Task: estimate the r²SCAN result for nitrogen incorporated on the oxygen sublattice neighboring gallium incorporated on the magnesium sublattice in rock-salt MgO (charge state 0) (remark: such values missed their lab check, which had only other elements; the frozen core may make Mg's shifts 10 to 20% too large).
Answer: initial-state Mg 2p core-level binding-energy shift relative to the perfect crystal, averaged over 4 atoms 2.3 Å from the defect center -0.34 eV, initial-state Mg 2p core-level binding energy shift relative to the pristine crystal for an atom 3.1 Å from the defect center -0.17 eV and initial-state Mg 2p core-level binding-energy shift relative to the perfect crystal, averaged over 4 atoms 3.2 Å from the defect center 0.07 eV